First-principles data

polar orthorhombic (Pca21) ZrO$_2$ with Nd on 6.25% of the cation sites and compensating vacancies on 1.56% of the O sites, (001) layer biaxially strained by 0%, one Zr$_{30}$Nd$_2$O$_{63}$ quasirandom cell, no configurational averaging; r2SCAN+rVV10; Nd effective coordination number 6.5; mean bond length at Nd sites 2.351 Å; Zr effective coordination number 6.6; mean bond length at Zr sites 2.144 Å; O effective coordination number 3.3; mean bond length at O sites 2.149 Å